DFT results

An In atom (with a share of the trapped electrons; neighbours O at 2.18, 2.19, 2.21, 2.24 and 2.40 Å; nearest metal In at 2.81 Å; 5.38 Å from the defect) at interstitial H (charge -1; as a hydroxyl; nearest metals Zn at 2.2 Å, Zn at 2.3 Å, Ga at 2.4 Å, In at 2.7 Å and In at 3.0 Å) in glassy InGaZnO<sub>4</sub> was studied in LAK on r2SCAN geometries (remark: such values missed their lab check, which had only other elements; a learned potential made the glass; it may ionize in a larger cell; metals trap two of the electrons, and in HSE06 such forms are almost never as stable as charge +1; includes a lasting rearrangement of the glass), where its ¹¹⁵In quadrupolar coupling constant C_Q equals 222 MHz and its electric-field-gradient (EFG) asymmetry η equals 0.77. Within r2SCAN with semicore states, an In atom (bonded to 5 O at 2.10 to 2.35 Å) in amorphous oxide of In and Zn in the atomic ratio 1:5 (quenched structure 1, no defects) (remark: such values missed their lab check, which had only other elements; a learned potential made the glass; the sign means little, as η is near 1) is found to have a ¹¹⁵In quadrupolar coupling constant C_Q of 118 MHz. Within LAK on r2SCAN geometries, an In atom (bonded to 6 O at 2.07 to 2.36 Å) in amorphous oxide with a metal composition of In:Ga:Zn = 3:1:2 (quenched structure 6, no defects) (remark: such values missed their lab check, which had only other elements; a learned potential made the glass) is found to have a ¹¹⁵In quadrupolar coupling constant C_Q of 137 MHz. Within LAK on r2SCAN geometries, an In atom (bonded to 5 O; 3.80 Å from the defect) at interstitial H (charge -1; as H on metal; nearest metals Ga at 1.8 Å, In at 2.0 Å, Zn at 2.5 Å, In at 3.1 Å and Ga at 3.2 Å) in amorphous In-Ga-Zn oxide (In:Ga:Zn = 2:1:1) (remark: such values missed their lab check, which had only other elements; a learned potential made the glass; usually not the lowest form at this charge) is found to have a ¹¹⁵In quadrupolar coupling constant C_Q of -250 MHz.